Simulation summary

product complex of the gas-phase ligand exchange MoH2Cp2 + TiCl4 → MoHCp2Cl + TiHCl3, 2S+1 = 1 by ωB97X-D3(BJ) → d(Mo–H) for the bond broken by the reaction 3.15 Å, Mo-H MBO (bond broken on reaction) 0.00, d(Ti–Cl) for the bond broken by the reaction 2.46 Å, Ti-Cl MBO (bond broken on reaction) 0.53, r(Mo–Cl) for the bond made in the reaction 2.47 Å, MBO of the Mo–Cl bond that forms in the reaction 0.67
gas-phase silylation MoH2Cp2 + SiHCl3 → MoH(SiCl3)Cp2 + H2 by ωB97X-D3(BJ) → d(Mo-H) for the reacting bond of reactant 1 1.67 Å, Mayer bond order of the reacting Mo-H bond in the first reactant 0.84, Mo partial charge in the first reactant (Hirshfeld scheme) 0.35 e, d(H–Si) of the reacting bond in the second reactant 1.47 Å, Mayer bond order of the second reactant's reacting hydrogen–silicon bond 0.94
gas-phase abstraction MoH2(EtCp)2 + NH2 → MoH(EtCp)2 + NH3 by ωB97X-D3(BJ) → d(Mo-H) for the reacting bond of reactant 1 1.67 Å, Mayer bond order of the reacting Mo-H bond in the first reactant 0.84, Mo partial charge in the first reactant (Hirshfeld scheme) 0.35 e